The band of the O-H stretch of weakly hydrogen-bonded OH bonded to Si (one mode per cell) at the reacting site after the step O-H* + HfCl4 → O-HfCl3* + HCl on alpha-quartz SiO$_2$(0001) carrying 9.7 geminal silanols per square nanometre (1.4 nm² surface cell) was studied in PBEsol (remark: the product may have lower forms), where its mean bond length ⟨r⟩ of the stretching bonds equals 0.978 angstrom.

The band of the Si-O stretch of OH bonded to Si (3 modes per cell) at the reacting site before the step O-H* + HfCl4 → O-HfCl3* + HCl on Si(100)-(2×1):H,OH (one of each per dimer, OH at the same end of every dimer in a row) (1.2 nm² surface cell) was studied in rev-vdW-DF2, where its mean bond length ⟨r⟩ of the stretching bonds equals 1.685 angstrom.

Within r²SCAN+rVV10, the band of the Si-N stretch of NH2 bonded to Si (3 modes per cell) at the reacting site before the step N-H* + SiPh(OMe)3 → N-SiPh(OMe)2* + MeOH on β-Si3N4(0001) with 6.0 NH2 and 6.0 NH per nm² (1.5 nm² cell) is found to have a mean bond length ⟨r⟩ of the stretching bonds of 1.728 angstrom and a Cartesian spring constant between the bonded atoms along the internuclear axis of 20.2 eV/Å².